Calculated properties

At the transition-state theory on r2SCAN+rVV10 level, the reaction O-H* + SiMe3(NMe2) → O-SiMe3* + HNMe2 (SiMe3(NMe2) = (dimethylamino)trimethylsilane) on model SiOCH: methylated a-SiO2, 2.8 Si-CH3 nm⁻², 1.4 OH nm⁻² (10 Pa gas pressure, 1.45 nm² cell) (remark: not checked against measurements; one patch of a glass that a learned potential made; the slab may have a lower form) shows an EA (Arrhenius) for volatile product desorption at 250 °C of 0.30 eV, a log10 of the prefactor of desorption of the gaseous product in s⁻¹ at 250 °C of 15.7 and a 250 °C desorption rate constant of the gaseous product, as log10(k/s⁻¹) of 12.8.
At the transition-state theory on optB88-vdW//r2SCAN+rVV10 level, the reaction N-H* + SiMe3(NHSiMe3) → N-SiMe3* + SiMe3(NH2) (SiMe3(NHSiMe3) = hexamethyldisilazane) on amorphous Si3N4 film surface with NH2 and NH site densities of 4.3 and 4.3 nm⁻², respectively (10 Pa gas pressure, 1.16 nm² cell) (remark: not checked against measurements; its edge-sharing tetrahedra may be unusually reactive; one patch of a glass that a learned potential made; the slab has a lower form) shows an EA (Arrhenius) for volatile product desorption at 250 °C of 0.84 eV and a 250 °C desorption rate constant of the gaseous product, as log10(k/s⁻¹) of 10.2.